Calculated properties

compound	space group	experiment	theory	heat of formation [eV per atom]
ScTaS6	#6	-	LDA	-1.18
rutile hafnium oxide	-	HfO2 (phase not stated): formation enthalpy = -273.6 kcal/mol, or -3.955 eV/atom (298.15 K, combustion calorimetry)	MACE-MPA-0 (machine-learned potential)	-3.71